First-principles data

* A15 Mo3Ge, Al_Ge, Al doping level: 12.5%: DFT-r2SCAN density of states within about 0.4 eV of the Fermi energy 0.480 states/eV per atom
* Hf6TiN7 in R-3m, No. 166, O_N (site 2 of 4), O doping level: 4.76%: DFT-r2SCAN density of states within about 0.4 eV of the Fermi energy 0.319 states/eV per atom
* RhPt2(001) in I41/amd, No. 141, d_slab = 5.8 Å: DFT (LDA) vacuum work function 5.77 eV
* SrOsO3 in C2/m, No. 12: MACE-MPA-0 (machine-learned potential) incompressibility 82 GPa
* HfPtGe in Pnma, No. 62: mBEEF (remark: doubtful: it includes the strain energy of another functional's geometry) E_f -1.02 eV atom⁻¹
* Au6Ag2In(100) in C2/m, No. 12, d_slab = 8.7 Å: r2SCAN+SOC density of states within about 0.2 eV of the Fermi energy 0.297 states/eV per atom
* Co7Ge in Pmm2, No. 25, V_Co^0 (site 2 of 5), supercell of 32 atoms: DFT-r2SCAN density of states within about 0.4 eV of the Fermi energy 0.820 states/eV per atom, spin polarization P close to the Fermi level -63.28 %, net spin magnetisation per cell 46.48 Bohr magnetons, maximum site-projected spin moment 1.980 Bohr magnetons
* Ti5Nb5Mo2 in C2/m, No. 12, Ti_Nb^0 (next to 4 Nb and 10 Ti), pure-element reservoirs, 36-atom supercell: r2SCAN+D3(BJ)-ATM E_f 0.12 eV
* Pt3Si in C2/m, No. 12, As_Si, substituted fraction x = 1/8: DFT-HSE06 density of states within about 0.4 eV of the Fermi energy 0.215 states/eV per atom
* SnHgSe2 in R3m: r2SCAN+D3(BJ) calculated energy band gap 0.38 eV
* Sn4SSe7 in Cm, sheet, 2 layers: rVV10 cleavage energy Ecl 0.40 J/m^2
* Y3Zn2Ag in P-3m1, No. 164: PET-OMAD-S (machine-learned potential) E_f -0.35 eV atom⁻¹
* Pt2Ni12Si7 in P-6, neutral Pt vacancy (site 1 of 2), 42-atom cell: DFT-PBEsol density of states within about 0.4 eV of the Fermi energy 0.471 states/eV per atom
* MgCdZnO3 in P63mc, No. 186, V_Cd^0, pure-element reservoirs, 48-atom supercell: r2SCAN+rVV10 E_f 5.20 eV
* CaZn3Ga in I4mm, No. 107: MACE-MPA-0 (machine-learned potential) incompressibility 48 GPa
* BaIrSbO6(11-20) in P312, No. 149, d_slab = 5.3 Å: DFT-r2SCAN conduction band minimum below the vacuum level 4.44 eV
* La3Sb in Pm-3m, No. 221, Ge_Sb, substituted fraction x = 1/8: DFT-r2SCAN density of states within about 0.4 eV of the Fermi energy 1.126 states/eV per atom
* Sb2SSeTe in C2/m, No. 12, 2D slab, 1L: rVV10 directionally averaged hole effective mass (harmonic mean) 0.244 m_e
* CdHg4SSe4 in Imm2, (010) surface, 8.6 Å film: DFT-HSE06 E_vac − E_VBM 5.93 eV
* Sc5Ru4Pt in P4/mmm: DFT-PBEsol (remark: without LO-TO splitting) highest-frequency Γ mode without LO–TO splitting 311 1/cm
* BaSrPtSi(11-20) in R3m, No. 160, d_slab = 8.5 Å: r2SCAN+SOC vacuum work function 2.49 eV
* SrRu2GeAs in I4mm, (100) surface, 6.3 Å film: DFT-r2SCAN mean NN distance 2.576 Å, film thickness measured between the outermost atomic centers 4.561 Å, smallest interatomic separation 2.369 Å
* TaPt4Zn3 in P4/mmm, No. 123, Ga_Zn (site 2 of 2), Ga doping level: 16.7%: DFT-r2SCAN (remark: doubtful: the k-mesh, or the interpolation on it, may be too coarse) lattice constant a 2.843 Å, c 14.59 Å
* Ga2Al5As4Sb3 in R3m, No. 160, V_Sb^0 (site 3 of 3), supercell of 42 atoms: HSE12 (remark: doubtful) net spin magnetisation per cell 1 Bohr magnetons